formula, functional, remark, barrier height from the separately adsorbed reactants [eV]
reaction of adsorbed cyclo[CCCCHCH(O)CH] with adsorbed O to adsorbed cyclo[CCCCCH(O)CH] and OH on Mo(110), RPBE//rev-vdW-DF2, -, 1.78
adsorbate reaction NH* + O* ⟶ OH* + N* on the (0001) surface of ruthenium, optB88-vdW//rev-vdW-DF2, the same calculation in rev-vdW-DF2 missed its lab check, 1.75